| Crystal | Symmetry | System | Functional | Lowest optical phonon at the zone centre (negative if imaginary) [cm⁻¹] |
|---|---|---|---|---|
| zinc-blende ZnS | F-43m | +1.6% uniaxial strain along [001], other dimensions held | Stillinger-Weber (force field) | 465.4 |